Computed values

At the r²SCAN+rVV10 level, Cr (110) on an YF3 (010) substrate (remark: this method failed a lab check: a work of adhesion's change between two substrates) shows an interfacial work of separation of 0.680 J m-2, an adhesion energy W_ad (capped at twice the metal's surface energy) of 0.684 J m-2 and a wetting angle θ of 141 degrees. According to r²SCAN+rVV10, Ni (001) on a β-gallia-structured Ga2O3 (010) substrate (remark: this method failed a lab check: a work of adhesion's change between two substrates) has an interfacial work of separation of 2.52 J m-2, an adhesion energy W_ad (capped at twice the metal's surface energy) of 2.52 J m-2 and a wetting angle θ of 97.8 degrees. At the r²SCAN+rVV10 level, a film of GdScO3 (100) on La2Si2O7 (011) shows an interfacial work of separation of 1.50 J m-2, a minimum interfacial distance of 2.20 Å and an interface dipole Δ of 3.19 eV. At the r²SCAN+rVV10 level, a film of MgF2 (100) on LaOS (201) shows an interfacial work of separation of 0.802 J m-2, a minimum interfacial distance of 1.93 Å and an interface dipole Δ of 0.898 eV. According to r²SCAN+rVV10, a film of Mg3Sb2 (10-11) on Mg2Sn (111) has an interfacial work of separation of 0.900 J m-2, a minimum interfacial distance of 2.85 Å and an interface dipole Δ of 0.390 eV. At the r²SCAN+rVV10 level, a film of SnSe (100) [Pnma] on Ag2BaSnSe4 (010) shows an interfacial work of separation of 0.227 J m-2, a minimum interfacial distance of 3.32 Å and an interface dipole Δ of -0.0744 eV. At the r²SCAN+rVV10 level, a film of PbF2 (110) on Sc2S3 (001) shows an interfacial work of separation of 1.26 J m-2, a minimum interfacial distance of 2.00 Å and an interface dipole Δ of -0.832 eV. At the r²SCAN+rVV10 level, a film of MgCl2 (0001) on CuSbS2 (001), fit 2 shows an interfacial work of separation of 0.189 J m-2, a minimum interfacial distance of 3.28 Å and an interface dipole Δ of -0.0112 eV. At the r²SCAN+rVV10 level, a film of Ti2O (01-11) on Li3P (10-10) (remark: this method failed a lab check: work of separation) shows an interfacial work of separation of 0.965 J m-2. At the r²SCAN+rVV10 level, P63mc BeO(10-10) on I4/mmm Sm2O2Te(103) shows an interfacial work of separation of 1.54 J m-2, a minimum interfacial distance of 1.66 Å and an interface dipole Δ of 0.338 eV. According to r²SCAN+rVV10, P63/mmc Pt2B(0001) on P-1 Bi4O7(110) (remark: this method failed a lab check: work of separation) has an interfacial work of separation of 1.16 J m-2. According to r²SCAN+rVV10, a film of WC (11-20) on Sm (0001) has an interfacial work of separation of 3.63 J m-2, a minimum interfacial distance of 2.35 Å and a Φ(WC) − Φ(Sm) of 1.32 eV. According to r²SCAN+rVV10, a film of ZrB2 (10-11) on Li3Sb (111) (remark: this method failed a lab check: work of separation) has an interfacial work of separation of 1.48 J m-2. At the r²SCAN+rVV10 level, a film of ScRh3 (100) on BaO (100) (remark: this method failed a lab check: work of separation) shows an interfacial work of separation of 1.96 J m-2. According to r²SCAN+rVV10, Fm-3m TbAs(100) on F-43m ZnS(110) (remark: this method failed a lab check: work of separation) has an interfacial work of separation of 0.537 J m-2. According to r²SCAN+rVV10, a film of CaSO4 (001) on CaF2 (111) has an interfacial work of separation of 0.617 J m-2, a minimum interfacial distance of 2.13 Å and an interface dipole Δ of 0.0216 eV. According to r²SCAN+rVV10, Fm-3m MgO(100) on R3m InSe(0001) has an interfacial work of separation of 0.296 J m-2, a minimum interfacial distance of 3.22 Å and an interface dipole Δ of -0.257 eV. According to r²SCAN+rVV10, P4/nmm PbClF(001) on Fd-3m Ge(100) has an interfacial work of separation of 0.419 J m-2, a minimum interfacial distance of 3.45 Å and an interface dipole Δ of 0.720 eV. According to r²SCAN+rVV10, a film of K2SiF6 (110) on YF3 (010) has an interfacial work of separation of 0.350 J m-2, a minimum interfacial distance of 2.32 Å and an interface dipole Δ of -0.553 eV. According to r²SCAN+rVV10, Mo(110) on W-ended WC(0001) (tungsten carbide structure) has an interfacial work of separation of 6.15 J m-2, an adhesion energy W_ad (capped at twice the metal's surface energy) of 6.15 J m-2, a wetting angle θ of 34.5 degrees and an interlayer distance at the interface of 2.33 Å. At the r²SCAN+rVV10 level, Fm-3m BaTe(100) on P2/c ScTaO4(010) shows an interfacial work of separation of 1.08 J m-2, a minimum interfacial distance of 2.81 Å and an interface dipole Δ of -0.245 eV. According to r²SCAN+rVV10, Fm-3m Al(100) on Pm-3m YbIn(100) has an interfacial work of separation of 1.98 J m-2, a minimum interfacial distance of 2.88 Å and a Φ(Al) − Φ(YbIn) of 1.40 eV. At the r²SCAN+rVV10 level, a film of NbP (103) on CaF2 (111) (remark: this method failed a lab check: work of separation) shows an interfacial work of separation of 0.568 J m-2. According to r²SCAN+rVV10, a film of Nb2B3 (010) on AlN (11-20), fit 2 (remark: this method failed a lab check: work of separation) has an interfacial work of separation of 2.57 J m-2. At the r²SCAN+rVV10 level, a film of HgCdTe2 (001) [zincblende (100)] on Sr4As2O (001) shows an interfacial work of separation of 0.707 J m-2, a minimum interfacial distance of 2.63 Å and an interface dipole Δ of 1.52 eV. According to r²SCAN+rVV10, a film of SrTiO3 (110) on cubic GaN (110) has an interfacial work of separation of 1.52 J m-2, a minimum interfacial distance of 1.85 Å and an interface dipole Δ of -0.845 eV. At the r²SCAN+rVV10 level, a film of LaOCl (001) on BaSnO3 (100), fit 2 shows an interfacial work of separation of 0.349 J m-2, a minimum interfacial distance of 2.91 Å and an interface dipole Δ of -0.340 eV. At the r²SCAN+rVV10 level, Pnma YAlO3(110) on R-3c LaAlO3(0001), fit 3 shows an interfacial work of separation of 3.98 J m-2, a minimum interfacial distance of 1.88 Å and an interface dipole Δ of 0.464 eV. At the r²SCAN+rVV10 level, a film of ZrC (100) on LuMg (100) shows an interfacial work of separation of 2.39 J m-2, a minimum interfacial distance of 2.34 Å and a Φ(ZrC) − Φ(LuMg) of 0.690 eV. At the r²SCAN+rVV10 level, a film of BaNb2O6 (010) on La2Hf2O7 (110) shows an interfacial work of separation of 1.39 J m-2, a minimum interfacial distance of 1.98 Å and an interface dipole Δ of 0.995 eV. At the r²SCAN+rVV10 level, a film of ZrS (001) on MgO (100) (remark: this method failed a lab check: work of separation) shows an interfacial work of separation of 0.451 J m-2. According to r²SCAN+rVV10, a film of BaBr2 (100) on SrSe (100) has an interfacial work of separation of 0.444 J m-2, a minimum interfacial distance of 3.02 Å and an interface dipole Δ of 0.536 eV.